Calculated properties

HSE06-D3(BJ)//r²SCAN+rVV10 predicts that the reaction O-BCl2* + H2O2 → O-BCl(OOH)* + HCl (co-reactant's ligand exchange; following O-H* + BCl3 → O-BCl2* + HCl; the grafted B is bonded to one O of the surface) on α-cristobalite SiO2(101) with 4.9 single silanols per nm² (1.63 nm² cell) (remark: r2SCAN+rVV10 missed its lab check on barriers) has a reaction barrier with respect to the adsorbed initial state of 0.38 eV, a relative energy of the TS (separated reactants = 0) of -0.41 eV, a reverse activation barrier E_a,r with respect to the adsorbed products of 0.46 eV and a maximum rise in energy from any state to a later one on the full reaction and desorption profile of 0.49 eV.
HSE06-D3(BJ)//r²SCAN+rVV10 gives the reaction Ga(CH3)3(g) + H* → Ga(CH3)2* + CH4(g) (exchange with a surface group; the two bonds swap partners) at a surface Ge atom next to Ge on H-covered Si(001)-2×1 (2.36 nm² cell) (remark: not checked against measurements) a reaction barrier with respect to the adsorbed initial state of 0.90 eV, a relative energy of the TS (separated reactants = 0) of 0.36 eV, a reverse activation barrier E_a,r with respect to the adsorbed products of 1.81 eV and a maximum rise in energy from any state to a later one on the full reaction and desorption profile of 0.90 eV.
r²SCAN+rVV10 predicts that the etch step (*Ge)2(*GeH)Ge(OH) + HF(g) + HF(g) → (*Ge)2GeF(OH) + *GeH2 + HF(g) (HF breaking the Ge-Ge dimer bond, with a second HF as the proton's relay) on (OH + H)/Ge(100)-(2×1) (one pair on each dimer, every OH on the same side of the row) (at the Ge that loses its 2.51 Å bond, starting from O at 1.80 Å and Ge at 2.44, 2.45, 2.51 Å, 1.28 nm² surface cell) (remark: this method missed its lab check on barriers; the relay never takes the proton) has an activation energy E_a with respect to the adsorbed reactant state of 1.75 eV, a relative TS energy (separated reactants = 0) of 0.05 eV and a reverse barrier from an intermediate of 1.52 eV.